crystal & system & functional & remark & solute binding energy relative to a substitutional site in bulk Rh, negative if bound [eV] \\
\hline
Zn at the Σ9 symmetric tilt grain boundary with [1-10] tilt axis and (221) habit plane in fcc Rh & Rh substitutional site, 3.6 Å off the boundary plane, 1 solute/0.87 nm² & r2SCAN & this method missed its lab check & -0.09 \\